With LAK on r²SCAN geometries, we obtain for an O atom (bonded to 3 In and 1 Ga; 3.92 Å from the defect) at interstitial H (charge -1; as a hydroxyl; nearest metals In at 2.5 Å, Zn at 2.6 Å, In at 2.7 Å, In at 2.7 Å and In at 3.0 Å) in amorphous In-Ga-Zn oxide (In:Ga:Zn = 4:1:1) (remark: such values missed their lab check; a learned potential made the glass; it may ionize in a larger cell; metals trap two of the electrons, and in HSE06 such forms are almost never as stable as charge +1; the sign means little, as η is near 1) a quadrupole coupling C_Q of ¹⁷O of -1.24 MHz. With r²SCAN+rVV10//rev-vdW-DF2, we obtain for the reaction SiCl3I* → SiCl3* + I* on Co/Si-terminated CoSi(100) (remark: the same calculation in rev-vdW-DF2 missed its lab check; the slab's lower magnetic state isn't used) an activation barrier from the adsorbed reactant of 0.18 eV and an energy of the transition state relative to the gas-phase reactant of -0.97 eV. Calculations on the reaction Mo(C6H6)2 → C12H11Mo* + H* (by C-H scission, on the surface's metal atoms) at a full inhibitor layer of acetylacetone (enol) (bound by Hacac → C5H7O2* + ½ H2; 3.4 per nm²) on bare TiN(100) slab (10 Pa gas pressure, 1.78 nm² cell) with transition-state theory on optB88-vdW//r²SCAN+rVV10 (remark: not checked against measurements; from a constrained structure, not a true saddle; its electronic state is in doubt; with estimated vibrations) yield a log10 of the rate constant of the reaction from the adsorbed state in s⁻¹ (250 °C) of -37.5. Calculations on the 180° domain wall on (11-20) in wurtzite Al0.917Yb0.083N (the armchair inversion boundary, one random arrangement of 240 sites) with PBEsol on r²SCAN+rVV10 geometries (remark: not checked against measurements) yield a wall energy of 250 mJ/m² and a mean barrier for the wall to move one step, held flat of 252 mJ/m².